When N on O's site next to interstitial H in alpha-quartz SiO2 (P3221) (in its lowest form at each charge) is calculated with HSE06 (remark: not checked against measurements), the defect relaxation volume in charge state +1 at E_F = E_VBM is 2.6 Å3 and the trace of the relaxation volume tensor for q = +1, E_F at the CBM is 19.4 Å3.
When the gas-phase reaction Zr(MeCp)(OiPr)3 → Zr(MeCp)(OiPr)2 + OiPr is calculated with ωB97M(2)//PBE0-D3(BJ) (remark: not checked against measurements), the bond dissociation enthalpy at 298 K is 457.4 kJ mol⁻¹.
When a Ga atom (neighbours O at 1.77, 1.77 and 1.80 Å; nearest metal In at 3.17 Å; 2.23 Å from the defect) at an O vacancy (charge +2; the missing O was bonded to 2 In, 1 Ga and 1 Zn; nearest metals Ga at 2.2 Å, In at 2.3 Å, In at 2.6 Å, Zn at 3.7 Å and Zn at 3.7 Å) in amorphous InGaZnO4 of low density (5.53 g/cm³) is calculated with r2SCAN ΔSCF (remark: not checked against measurements; a learned potential made the glass; includes a lasting rearrangement of the glass; without the cell's charged background, about 0.2 eV higher per unit of positive charge), the E_B(Ga 2p) − ⟨E_B(Ga 2p, defect-free film)⟩ is 0.94 eV.
When Al at the Σ17 (530)[001] STGB in bcc Mo (one solute per 0.87 nm² of boundary area) is calculated with PBEsol (remark: the same calculation in r2SCAN missed its lab check), the segregation energy at the most stable site, relative to a substitutional site in bulk Mo (negative = favorable segregation) is -0.11 eV.